Calculated properties

Formula & Theory & Remark & Result \\
\hline
I4/mmm Bi2O2Se(112) on Fm-3m BaO(100) & r²SCAN+rVV10 with HSE06 band edges & - & ΔE$_v$ (Bi$_2$O$_2$Se relative to BaO) 0.380 eV; ΔE$_c$ (Bi$_2$O$_2$Se relative to BaO) -1.90 eV \\
ZnAl$_2$S$_4$(100) (Fd-3m)/BiVO$_4$(010) (C2/c) interface & r²SCAN+rVV10 with HSE06 band edges & - & ΔE$_v$ (ZnAl$_2$S$_4$ relative to BiVO$_4$) 1.46 eV; ΔE$_c$ (ZnAl$_2$S$_4$ relative to BiVO$_4$) 1.73 eV \\
KDyS$_2$(10-14) (R-3m)/CuInSe$_2$(110) (I-42d) interface & r²SCAN+rVV10 with HSE06 band edges & 4f levels left out & ΔE$_v$ (KDyS$_2$ relative to CuInSe$_2$) -1.29 eV; ΔE$_c$ (KDyS$_2$ relative to CuInSe$_2$) 1.13 eV \\
BaMg$_2$Sb$_2$(0001) (P-3m1)/SnO$_2$(101) (P4$_2$/mnm) interface, fit 2 & r²SCAN+rVV10 with HSE06 band edges & - & ΔE$_v$ (BaMg$_2$Sb$_2$ relative to SnO$_2$) 2.80 eV; ΔE$_c$ (BaMg$_2$Sb$_2$ relative to SnO$_2$) 1.11 eV \\
F-43m AlSb(110) on F-43m ZnSe(100) & r²SCAN+rVV10 with HSE06 band edges & - & ΔE$_v$ (AlSb relative to ZnSe) 1.06 eV; ΔE$_c$ (AlSb relative to ZnSe) 0.277 eV \\
ScNbO$_4$(010) (P2/c)/Ge$_4$As$_2$Te$_7$(0001) (R-3m) interface & r²SCAN+rVV10 with HSE06 band edges & - & ΔE$_v$ (ScNbO$_4$ relative to Ge$_4$As$_2$Te$_7$) -3.57 eV; ΔE$_c$ (ScNbO$_4$ relative to Ge$_4$As$_2$Te$_7$) 1.40 eV \\
Sr$_3$SiO(001) (Pnma)/Ge(110) (Fd-3m) interface, fit 2 & r²SCAN+rVV10 with HSE06 band edges & - & ΔE$_v$ (Sr$_3$SiO relative to Ge) 0.0840 eV; ΔE$_c$ (Sr$_3$SiO relative to Ge) 0.0962 eV \\
Rb$_2$HgO$_2$(001) (I4/mmm)/InSe(0001) (P6$_3$/mmc) interface & r²SCAN+rVV10 with HSE06 band edges & - & ΔE$_v$ (Rb$_2$HgO$_2$ relative to InSe) 0.741 eV; ΔE$_c$ (Rb$_2$HgO$_2$ relative to InSe) 3.01 eV \\
Cu$_2$ZnSnSe$_4$(001) (I-4)/In$_2$S$_3$(001) (I4$_1$/amd) interface & r²SCAN+rVV10 with HSE06 band edges & - & ΔE$_v$ (Cu$_2$ZnSnSe$_4$ relative to In$_2$S$_3$) 1.47 eV; ΔE$_c$ (Cu$_2$ZnSnSe$_4$ relative to In$_2$S$_3$) 0.306 eV \\
I4mm BaSrTi2O6(100) [perovskite (110)] on I-42d CuInS2(110) & r²SCAN+rVV10 with HSE06 band edges & - & ΔE$_v$ (BaSrTi$_2$O$_6$ relative to CuInS$_2$) -2.49 eV; ΔE$_c$ (BaSrTi$_2$O$_6$ relative to CuInS$_2$) -0.369 eV \\
CdS(10-10) (P6$_3$mc)/As$_2$Te$_3$(100) (C2/m) interface & r²SCAN+rVV10 with HSE06 band edges & - & ΔE$_v$ (CdS relative to As$_2$Te$_3$) -1.19 eV; ΔE$_c$ (CdS relative to As$_2$Te$_3$) 0.341 eV \\
P3121 GeO2(10-11) on Fm-3m RbH(110) & r²SCAN+rVV10 with HSE06 band edges & - & ΔE$_v$ (GeO$_2$ relative to RbH) -2.52 eV; ΔE$_c$ (GeO$_2$ relative to RbH) -0.988 eV \\